Calculated properties

Nb3Au2 (I4/mmm), Ga atom occupying an Au lattice site (Ga_Au), on 1 of 10 sublattice sites by vdW-DF-cx (remark: doubtful: it includes the strain energy of another functional's geometry) -> ΔE_sub -0.1 eV
In4GaP4Sb (Cm), O atom occupying a P lattice site (O_P) (site 2 of 4), on 1 of 12 sublattice sites by MACE-MPA-0 (machine-learned potential) -> ΔE_sub -1.2 eV
hexagonal La2O3 (P-3m1), Pb substituting for La, 1 in 18 by HSE (remark: doubtful: it includes the strain energy of another functional's geometry) -> ΔE_sub 7.4 eV
MgCd3Se3Te (P3m1), Cl atom occupying a Se lattice site (Cl_Se) (site 3 of 3), on 1 of 12 sublattice sites by HSE (remark: doubtful: it includes the strain energy of another functional's geometry) -> ΔE_sub 0.9 eV